Simulation summary

Task: estimate the r2SCAN meta-GGA result for Zr2Cu3Zn4 (space group Fmmm, no. 69).
Answer: electrons per atom (filled shells, Zr 4d) 3.6, band centre from the Fermi level (filled shells, Zr 4d) -2.27 eV, electrons per atom (filled shells, Cu 3d) 9.7, band centre from the Fermi level (filled shells, Cu 3d) -3.41 eV, electrons per atom (filled shells, Zn 3d) 9.9 and band centre from the Fermi level (filled shells, Zn 3d) -7.82 eV

Q: What does r2SCAN meta-GGA give for Sr4LaO(BO3)3 (space group Cm, no. 8)?
A: The field gradient Vzz (La) is -15.1 ×10²¹ V/m², the field gradient's asymmetry (La) is 0.16, the quadrupole coupling size (La) is 75.4 MHz and the highest NQR line (La) is 16.1 MHz.

Task: estimate the r2SCAN meta-GGA result for Y2Cu3AuGe4 (space group P-4m2, no. 115).
Answer: unscreened plasma energy of free electrons 4.51 eV, least unscreened plasma energy over polarisations 4.16 eV, lowest plasmon 15.19 eV, plasmonic quality −ε1/ε2 at 633 nm 0.05, sunlight absorbed by an opaque piece 40 % and daylight through a 10 nm film 23 %

Q: What does r2SCAN meta-GGA give for NaPd2PtSi2 (space group Imm2)?
A: The interband ε2 (3 eV) is 9.1 and the interband ε2 (5 eV) is 6.3.

Q: What does r2SCAN+rVV10 give for C6H11NO2 (space group P-1)?
A: The distance to the next valence band is 0.01 eV.

Task: estimate the r2SCAN meta-GGA result for LiAg3Ru2O6 (space group C2/m).
Answer: sunlight absorbed by an opaque piece 71 %, daylight through a 10 nm film 48 %, width of hyperbolic range 0.00 eV and mean interband ε2 from 800 to 2500 nm 5.9

Task: estimate the r2SCAN shifted to the HSE06 gap result for Na3Ag3As2 (space group R-3m, no. 166).
Answer: calculated onset above band gap 0.26 eV, onset of direct absorption at 10 per μm 1.58 eV, direct absorption at 589 nm 43 per μm and efficiency of an ideal solar cell 0.5 μm thick by direct absorption 20.1 %

Q: What does r2SCAN+rVV10 give for C14H14CoN2O8 (space group P-1, no. 2)?
A: The shear modulus is 13.0 GPa, the Young's modulus is 34.1 GPa, the Poisson ratio is 0.31, the density is 1.94 g/cm³, the hydrostatic bulk modulus is 18.6 GPa and the universal anisotropy index is 8.7.

Q: What does r2SCAN meta-GGA give for UFe2Si2 (space group I4/mmm, no. 139)?
A: The mean Bader basin volume (U) is 19.9 Å³, the mean Bader basin volume (Fe) is 12.9 Å³ and the mean Bader basin volume (Si) is 16.2 Å³.

Task: estimate the r2SCAN meta-GGA result for YScZr2Sb2 (space group I4mm, no. 107).
Answer: nearest neighbours (Zr–Zr) 2.99 Å, nearest neighbours (Y–Sb) 3.04 Å and nearest neighbours (Sc–Sb) 3.05 Å

Task: estimate the r2SCAN meta-GGA result for ordered Hf0.2Ti0.8Mn (space group P4/mmm, no. 123).
Answer: site moments (Hf) -0.51 μB

Task: estimate the r2SCAN meta-GGA result for Nb4W3Cr (space group P4/mmm).
Answer: nearest neighbours (Nb–Cr) 2.73 Å and nearest neighbours (Nb–W) 2.78 Å

Task: estimate the r2SCAN+U result for SrMnO2Br (space group Cmcm, no. 63).
Answer: mean electron effective mass 2.60 m_e

Task: estimate the r2SCAN meta-GGA result for CaBi2O5 (space group P21/c, no. 14).
Answer: nearest neighbours (Bi–O) 2.00 Å and nearest neighbours (Ca–O) 2.27 Å

Q: What does r2SCAN meta-GGA give for Sr2Ag2NiO2Se2 (space group I4/mmm, no. 139)?
A: The electron density of states mass is 0.44 m_e, the effective density of conduction states at 300 K is 7.4e+18 per cm³, the distance to the next conduction band of its spin is 0.90 eV, the hole mass is 0.95 m_e, the hole density of states mass is 2.7 m_e and the effective density of valence states at 300 K is 1.1e+20 per cm³.

Task: estimate the r2SCAN+U result for Tl2Cu3PdF12 (space group C2, no. 5).
Answer: largest spin moment within a sphere 0.81 μB